Simulation summary

OPbY(0 0 1) slab (P4/nmm) | r²SCAN | surface energy per unit area 0.92 J m-2
CoGeO<sub>6</sub>Te (P4<sub>2</sub>nm) | r²SCAN+U | bulk modulus B 209 GPa
GaIn<sub>2</sub>Te<sub>3</sub> (P-3m1) | the study of doping limits (r²SCAN+rVV10, against HSE06's band edges) | p-type doping limit above the VBM -0.91 eV | n-type Fermi-level limit below E<sub>C</sub> -0.48 eV
Cd<sub>4</sub>Cl<sub>12</sub>CsRb<sub>3</sub> (P-62c), spin-unpolarized | r²SCAN+rVV10 | volumetric mass density 3.74 g/cm³ | cohesive energy of the solid 3.02 eV atom⁻¹